ruthenium monosilicide in Pm-3m, In diffusion by exchange with a vacancy, at a Ru lattice site with a paired Ru vacancy, rich limits bounded by the pure elements or by spontaneously forming vacancies, no competing compounds included by RPBE on r2SCAN geometries (remark: the same calculation in r2SCAN missed its lab check; may not be converged with the cell's size; diffusion in real samples may be far faster) => activation energy for diffusion including vacancy formation in the ruthenium-rich limit 3.87 eV, activation energy for diffusion including vacancy formation in the silicon-rich limit 3.40 eV